DFT results

- In3AlAs4 (space group P-43m): r2SCAN+rVV10 and r2SCAN vibrational frequency with the highest IR intensity 334 cm⁻¹, infrared intensity I_IR of the strongest IR-active phonon 882 km/mol, sum of infrared (IR) band intensities 1924 km/mol, maximum polar-mode LO frequency ω_LO 344 cm⁻¹
- c-sodium tetraselenophosphate: r2SCAN vibrational frequency with the highest IR intensity 411 cm⁻¹, infrared intensity I_IR of the strongest IR-active phonon 730 km/mol, sum of infrared (IR) band intensities 1504 km/mol, maximum polar-mode LO frequency ω_LO 429 cm⁻¹
- Ba2Ge2O7Zn (space group P-42_1m): r2SCAN vibrational frequency with the highest IR intensity 307 cm⁻¹, infrared intensity I_IR of the strongest IR-active phonon 1449 km/mol, sum of infrared (IR) band intensities 6190 km/mol, maximum polar-mode LO frequency ω_LO 847 cm⁻¹
- C5H5N2NaO4 (space group P-1): r2SCAN+rVV10 and r2SCAN vibrational frequency with the highest IR intensity 3612 cm⁻¹, infrared intensity I_IR of the strongest IR-active phonon 2299 km/mol, sum of infrared (IR) band intensities 9632 km/mol, maximum polar-mode LO frequency ω_LO 3640 cm⁻¹
- Pb4Zr3TiO12 (space group Cm): r2SCAN vibrational frequency with the highest IR intensity 265 cm⁻¹, infrared intensity I_IR of the strongest IR-active phonon 2504 km/mol, sum of infrared (IR) band intensities 28512 km/mol, maximum polar-mode LO frequency ω_LO 779 cm⁻¹
- In2O5Zn2 (space group R3m): r2SCAN vibrational frequency with the highest IR intensity 305 cm⁻¹, infrared intensity I_IR of the strongest IR-active phonon 2114 km/mol, sum of infrared (IR) band intensities 5120 km/mol, maximum polar-mode LO frequency ω_LO 728 cm⁻¹
- Cu2F6Mg (space group Pnnm): r2SCAN and HSE06 vibrational frequency with the highest IR intensity 382 cm⁻¹, infrared intensity I_IR of the strongest IR-active phonon 345 km/mol, sum of infrared (IR) band intensities 2083 km/mol, maximum polar-mode LO frequency ω_LO 629 cm⁻¹
- Lu2Mo3O12 (space group Pbcn): r2SCAN vibrational frequency with the highest IR intensity 835 cm⁻¹, infrared intensity I_IR of the strongest IR-active phonon 4324 km/mol, sum of infrared (IR) band intensities 15440 km/mol, maximum polar-mode LO frequency ω_LO 996 cm⁻¹